Simulation summary

Compound  Symmetry  System  Theory  Result
Hf3V4N7  #12  constrained to the Hf3Nb4N7 lattice  PBEsol  DOS within ~0.4 eV of E_F 0.382 states/eV per atom; G_VRH 109.2 GPa; Young's modulus (Voigt–Reuss–Hill average) 263.5 GPa; Poisson's ratio ν_H in the Hill approximation 0.206; longitudinal acoustic velocity (polycrystalline average) 5.708 km s⁻¹; S-wave velocity of the polycrystalline material 3.474 km s⁻¹
CuIn4AlTe8  #111  -  PBEsol  hole effective mass (harmonic mean over directions) 0.157 mₑ
C14H8S2  #14  at 2 GPa  r2SCAN+D4  hole effective mass (harmonic mean over directions) 2.028 mₑ
SnPt2S3Se3  #156  -  SCAN+rVV10  volume per atom 21.4 Å^3/atom